Calculated properties

Compound & Space group & Theory & Result \\
\hline
C$_{13}$H$_{18}$N$_{2}$OS & Cc & r2SCAN+rVV10 & computed energy gap 3.38 eV \\
YCu$_{4}$Zn & F$\bar{4}$3m & DFT (r2SCAN) & free-carrier plasma frequency 4.75 eV; root mean square (RMS) electron velocity on the Fermi surface 5.48 ×10⁵ m/s; electrical resistivity times electron MFP 12.3 ×10⁻¹⁶ Ω m² \\